At the DFT (PBEsol) level, AlPO<sub>4</sub> (I-4) shows a mean electron effective mass of 0.56 electron masses.
According to DFT (PBE), a free-standing 2D crystal of ordered WSe<sub>1.5</sub>Te<sub>0.5</sub> (in-plane uniaxial ε = +1.5%, ⊥ shortest lattice translation) (remark: doubtful: the k-points may have missed a band edge, or a crossing of bands) has a mean electron effective mass of 0.36 electron masses.
According to DFT (PBEsol), Ta<sub>2</sub>O<sub>5</sub> (Pmmn) (-1.5% [001] uniaxial strain) has a mean electron effective mass of 0.40 electron masses.
According to revTPSS, TiGeSi<sub>2</sub>O<sub>8</sub> (P3m1) (keeping the ZrGeSi<sub>2</sub>O<sub>8</sub> lattice) has a mean electron effective mass of 3.90 electron masses.